Computed values

The (102) face of intermetallic CaPtAl6 (P4/mmm, #123) was studied in DFT-r2SCAN, where its surface energy per unit area equals 1.11 J/m^2.
The (0001) face of intermetallic Sr2Ag12Al5 (R-3m, #166) was studied in DFT-r2SCAN, where its surface energy per unit area equals 1.04 J/m^2.
The (111) surface of SrLaZnRuO6 (F-43m) was studied in DFT-r2SCAN (remark: perhaps lowered by a distortion), where its surface energy per unit area equals 1.16 J/m^2.
The (110) face of ZnPo (F-43m, #216) was studied in DFT-r2SCAN, where its surface energy per unit area equals 0.24 J/m^2.
The (10-1) face of BaSiP2 (C2/c, #15) was studied in DFT-r2SCAN, where its surface energy per unit area equals 0.69 J/m^2.
The (010) surface of RbLaNb2O7 (Imma) was studied in r2SCAN+rVV10, where its surface energy per unit area equals 0.36 J/m^2.
Within DFT-PBEsol, the (10-14) face of gallium telluride Ga3Te (R-3m, #166) is found to have a surface energy per unit area of 0.32 J/m^2.
Within DFT-r2SCAN, the (01-15) face of CdZnTeSe (R3m, #160) (remark: may be polar) is found to have a surface energy per unit area of 0.49 J/m^2.
The (631) face of intermetallic Nb8Os (I4/mmm, #139) was studied in DFT-r2SCAN, where its surface energy per unit area equals 2.71 J/m^2.
The (01-15) face of yttrium nitride Y4N3 (R-3m, #166) was studied in r2SCAN+rVV10, where its surface energy per unit area equals 1.44 J/m^2.
The (105) face of sodium silver fluoride Na4AgF5 (Immm, #71) was studied in DFT-r2SCAN, where its surface energy per unit area equals 0.34 J/m^2.
The (0001) face of C6N16 (P6_3/m, #176) was studied in DFT-r2SCAN, where its surface energy per unit area equals 0.05 J/m^2.
Within r2SCAN+rVV10, the (001) surface of CsAsOF4 (P21/c) is found to have a surface energy per unit area of 0.21 J/m^2.
The (31-1) face of magnesium ruthenium oxide Mg2Ru3O8 (C2/m, #12) was studied in DFT-r2SCAN (remark: may be polar), where its surface energy per unit area equals 1.16 J/m^2.
The (10-10) face of rubidium ruthenium fluoride RbRuF6 (R-3m, #166) was studied in DFT-r2SCAN, where its surface energy per unit area equals 0.13 J/m^2.
The (11-21) face of SrGaAsO (P6_3mc, #186) was studied in DFT-r2SCAN, where its surface energy per unit area equals 0.83 J/m^2.
The (110) surface of Bi2O3 (P-421c) was studied in DFT-r2SCAN, where its surface energy per unit area equals 0.40 J/m^2.
Within r2SCAN+U, the (001) face of double perovskite Mn2CrSbO6 is found to have a surface energy per unit area of 1.39 J/m^2.
Within DFT-r2SCAN, the (011) face of Hf3CAs (Cmcm, #63) is found to have a surface energy per unit area of 2.03 J/m^2.
Within DFT-r2SCAN, the (11-2) face of intermetallic SrPd2Sn2 (P2_1/m, #11) (remark: perhaps lowered by a distortion) is found to have a surface energy per unit area of 0.83 J/m^2.
Within DFT-r2SCAN, the (110) face of calcium palladium germanide Ca2Pd2Ge (Fdd2, #43) is found to have a surface energy per unit area of 1.05 J/m^2.
Within DFT-r2SCAN, the (201) face of intermetallic Sc8OsPt2 (C2/m, #12) is found to have a surface energy per unit area of 1.31 J/m^2.
Within r2SCAN+rVV10, the (130) surface of La3AgO (Cmcm) is found to have a surface energy per unit area of 0.93 J/m^2.
Within DFT-r2SCAN, the (1-11) face of K2Te3O7 (P-1, #2) is found to have a surface energy per unit area of 0.22 J/m^2.
The (130) face of intermetallic ScPtZn (Cmcm, #63) was studied in DFT-r2SCAN, where its surface energy per unit area equals 1.33 J/m^2.
Within DFT-r2SCAN, the (010) surface of Sc7Al3 (Cmmm) is found to have a surface energy per unit area of 1.09 J/m^2.
The (02-21) face of intermetallic Ti3TaCo8 (R3m, #160) was studied in DFT-r2SCAN, where its surface energy per unit area equals 2.69 J/m^2.
Within r2SCAN+rVV10, the (103) surface of In2TeS2 (I41md) is found to have a surface energy per unit area of 0.61 J/m^2.
Within DFT-r2SCAN, the (100) surface of ZrFe4Al (F-43m) is found to have a surface energy per unit area of 2.24 J/m^2.
Within r2SCAN+rVV10, the (110) face of zinc beryllium telluride ZnBe3Te4 (P-43m, #215) is found to have a surface energy per unit area of 0.53 J/m^2.
Within r2SCAN+rVV10, the (001) face of hafnium zinc nitride Hf4ZnN2 (Cmcm, #63) is found to have a surface energy per unit area of 2.56 J/m^2.
The (105) face of lanthanum titanium nitride LaTi2N2 (Immm, #71) was studied in DFT-r2SCAN, where its surface energy per unit area equals 1.25 J/m^2.